First-principles data

## rhombohedral MgMnRh2 (#166)
HSEsol results
calculated band gap Eg: 0.00 eV

## rhombohedral V2CAs2 (#166), +0.75% biaxial strain in the (0001) plane
N12 results
calculated band gap Eg: 0.00 eV

## VAu (R-3m)
PBEsol+SOC results
calculated band gap Eg: 0.00 eV

## cadmium silicon diphosphide chalcopyrite
DFT-HSE06 results
calculated band gap Eg: 2.03 eV
experimental value: band gap 2.2 eV (chalcopyrite, 298 K)

## orthorhombic AuAg2Sn2 (#51), on the lattice of AuCo2Sn2
SCAN results
calculated band gap Eg: 0.00 eV

## LaY2RhPd2Al3 (Amm2)
DFT-PBEsol results
calculated band gap Eg: 0.00 eV

## monoclinic Ni3S (#12)
TPSS results
calculated band gap Eg: 0.00 eV

## tetragonal Ag4SeO5 (#87)
SG4 results
calculated band gap Eg: 0.00 eV